LDA run on ordered Zr₀.₅Ti₀.₅B₂(112̄0) surface in No. 191, 6.2 Å film finished: DOS near E_F (about ±0.2 eV) = 0.446 states/eV per atom
r2SCAN run on Ga₂In₅AsSb₆ in No. 1, point defect As_Ga⁰ (next to 4 Sb), 28-atom cell finished: mean radial shift ⟨Δr⟩ of the defect's first neighbours (negative if inward) = 0.107 angstrom, maximum atomic displacement in the host lattice = 0.125 angstrom
HSE06 run on In₂Au₂Ca in No. 2, point defect Tl_In (5-fold site), 1 in 12 finished: DOS near E_F (about ±0.4 eV) = 0.250 states/eV per atom
HSE06 run on Al₃Co₂Ir in No. 123, point defect Ir_Al⁰ (next to 6 Al and 8 Co), 24-atom cell finished: DOS near E_F (about ±0.4 eV) = 0.221 states/eV per atom, spin polarisation near the Fermi level = 7.21 %, cell spin magnetic moment = 9.029 μB, maximum atom-resolved spin moment = 1.314 μB